Computed values

KMnVF6 (P312), -3% biaxial strain in the (0001) plane, other dimensions held by HSE06 hybrid DFT -> largest atomic spin magnetic moment 4.640 μB, energy difference ΔE with respect to the unstrained lattice 13.15 meV/atom, half-trace of the in-plane stress tensor (compression negative) -4.039 GPa
D019 Co$_{3}$W (P6$_{3}$/mmc, No. 194), +2.4% biaxial strain parallel to (0001), zero out-of-plane strain by HSEsol (remark: doubtful) -> energy difference ΔE with respect to the unstrained lattice 28.17 meV/atom, half-trace of the in-plane stress tensor (compression negative) 15.44 GPa